{"compound": "ZnInGaO4", "space_group": "R3m", "system": "Sb on Ga's site, ordered model, charge +2, no free-carrier scattering, 1e20 defects/cm³", "method": "r2SCAN + T-matrix and Boltzmann transport", "remark": "this method missed its lab check on dopants that give free carriers; the real, disordered material conducts heat much less well", "mean inverse phonon lifetime at 1.5 THz from the defect mass difference alone [ns⁻¹]": 0.36}
{"compound": "wurtzite ZnO", "system": "Ce-for-Zn substitution (CeZn), charge +2, no free-carrier scattering, 1e20 defects/cm³", "method": "PBEsol (partly with r2SCAN force constants) + T-matrix and Boltzmann transport", "remark": "the same calculation in r2SCAN missed its lab check on dopants that give free carriers", "mean inverse phonon lifetime at 1.5 THz from the defect mass difference alone [ns⁻¹]": 2.4, "mean inverse phonon lifetime at 2 THz from the defect mass difference alone [ns⁻¹]": 16, "mean inverse phonon lifetime at 3 THz from the defect mass difference alone [ns⁻¹]": 25, "mean inverse phonon lifetime at 4 THz from the defect mass difference alone [ns⁻¹]": 18}
{"compound": "zinc-blende GaAs", "space_group": "F-43m", "system": "Ir-for-Ga substitution (IrGa), charge +1, 1 unpaired electron, no free-carrier scattering, 1e20 defects/cm³", "method": "PBEsol (partly with r2SCAN force constants) + T-matrix and Boltzmann transport", "remark": "the same calculation in r2SCAN missed its lab check on dopants that give free carriers; leaves out scattering by the defect's spin or reorientation; rough, as its electronic state depends on the k-points", "mean inverse phonon lifetime at 0.5 THz from the defect mass difference alone [ns⁻¹]": 0.047, "mean inverse phonon lifetime at 1 THz from the defect mass difference alone [ns⁻¹]": 1.5, "mean inverse phonon lifetime at 1.5 THz from the defect mass difference alone [ns⁻¹]": 47, "mean inverse phonon lifetime at 2 THz from the defect mass difference alone [ns⁻¹]": 39, "mean inverse phonon lifetime at 3 THz from the defect mass difference alone [ns⁻¹]": 22, "mean inverse phonon lifetime at 4 THz from the defect mass difference alone [ns⁻¹]": 13}